Calculated properties

* RuO2 (space group P42/mnm), (100) surface, 8.9 Å film: DFT-r2SCAN DOS within ~0.2 eV of EF 0.499 states/eV per atom
* C38-type manganese aluminum germanide(001) surface, 11.7 Å thick film: DFT-PBEsol specific surface energy 1.48 J/m2
* strontium nickel molybdate(100) surface (space group I4/m, #87), 8.4 Å thick film: DFT-PBE (remark: not the ground state) specific surface energy 0.89 J/m2
* Hg2SeTe(11-20) surface (space group R3m, #160), 9.1 Å thick film: DFT-PBEsol VBM depth below vacuum 5.12 eV
* rutile (titania), substitutional Ga impurity at the Ti site, 1 out of 8: PET-OMat-S (machine-learned potential) substitution energy 5.44 eV
* Al2Ga4P3N3 (space group C222, #21): DFT-PBEsol (remark: doubtful) static εr 13.2
* Al6NbTa (space group C2/m, #12), neutral Al vacancy (next to 8 Al, 2 Nb and 2 Ta), 24 atoms per supercell: DFT-PBE DOS within ~0.4 eV of EF 0.361 states/eV per atom
* Sn3Y(111) surface (space group Pm-3m, #221), 8.0 Å thick film: DFT-PBEsol (remark: doubtful) DOS within ~0.2 eV of EF 0.355 states/eV per atom